DFT results

| crystal | symmetry | functional | remark | heat of formation [eV atom⁻¹] |
|---|---|---|---|---|
| ordered Rb₀.₈K₀.₂H | R3̄m | DFT-LDA | - | -0.39 |
| gallium indium aluminum nitride (Ga₄InAl₂N₇) | R3m | PET-MAD-S 1.6 (machine-learned potential) | - | -0.48 |
| intermetallic Mo₂Cr₃Fe | R3̄m | OFR2 | - | 0.10 |
| lanthanum aluminum nickel oxide (La₂AlNiO₆) | C2/m | HSE06 hybrid DFT | - | -2.88 |
| calcium cadmium zinc telluride (CaCdZn₂Te₄) | P4̄m2 | DFT (PBEsol) | - | -0.59 |
| IrGe2 | Pnnm | vdW-DF-cx | doubtful: it includes the strain energy of another functional's geometry | -0.25 |
| Hf2Sn2O | P-3m1 | DFT (PBEsol) | - | -0.98 |
| intermetallic Zr₂Pt₃In₂ | R3̄m | DFT (PBEsol) | - | -0.74 |
| ordered Sn₀.₂₅Si₀.₇₅ | R3m | SCAN+rVV10 | doubtful: it includes the strain energy of another functional's geometry | 0.16 |
| titanium gallium antimonide (TiGaSb) | P4/nmm | HSE06 hybrid DFT | - | -0.34 |
| Ga1 La1 O1 S1 Se1 | P2₁/m | DFT-LDA | doubtful: it includes the strain energy of another functional's geometry | -1.98 |
| Fe3 Ga2 In1 Nb3 Ni3 | Imm2 | HSE06 hybrid DFT | - | -0.15 |